* Na3Se (Pm-3m): DFT (PBE) volumetric mass density 2.44 g/cm³, ΔE vs. competing phases 252 meV atom⁻¹, E_coh 2.02 eV/atom, electronic DOS g(EF) 0.87 per eV per atom
* Ni3Co3O8 (Pmm2): r2SCAN+U volumetric mass density 5.62 g/cm³, electronic DOS g(EF) 0.073 per eV per atom